DFT results

r2SCAN+rVV10 predicts that α-In2Se3-type monolayer In2SSe2 (S-In-Se-In-Se, bottom to top) (reaction coordinate s = path length over all atoms, coherent switching at fixed lattice starting with the fourfold metal below and sixfold above, polar form: fourfold metal below) (remark: not checked against measurements) has a vacuum-to-vacuum electrostatic potential step (top minus bottom, s = 4.97 Å) of 1.57 V.